Computed values

hexagonal Ru in #194, interstitial-interstitial H–O complex, 96-site supercell, pair separation 3.21 Å, 1 common host neighbor, H coordinated by 6 Ru and O by 4 Ru by PBEsol on rescaled r²SCAN geometries (remark: not checked against measurements) -> binding energy (positive for attraction) -0.063 eV